DFT results

Formula & Space group & System & Functional & Remark & Result \\
\hline
Mn3GaN & Pm-3m & - & AM05 & - & net magnetic moment 0.57 μB/atom \\
ZrSn2TiO8 & I-4 & - & rigid-ion Morse (force field) & without LO-TO splitting & highest zone-center phonon frequency 832 cm-1 \\
Ti4Si3Ge & P2/m & - & DFT-PBE & doubtful: it includes the strain energy of another functional's geometry & formation energy -0.50 eV/atom \\
LaScAl2O6 & P-3m1 & - & DFT-PBE & without LO-TO splitting & highest zone-center phonon frequency 821 cm-1 \\
beta-dimagnesium silicide & - & - & PW91 & - & lowest optical phonon at the zone centre (negative if imaginary) 250.5 cm⁻¹ \\
MgZn5O6 & P3m1 & (0001) in-plane biaxial strain of +2%, no out-of-plane cell relaxation & DFT-PBE & - & mean electron effective mass 0.17 m_e \\
WMo3Te8 & Pmm2 & [010]–[001] shear strain: +1.5% & HSE06@PBE & - & calculated smallest direct gap 1.263 eV \\
NaMgSb & P4/nmm & (001) plane strained biaxially by -3.6% & DFT-PBE & doubtful & mean electronic relative permittivity 9.530; long-wavelength refractive index (mean over directions) 3.087 \\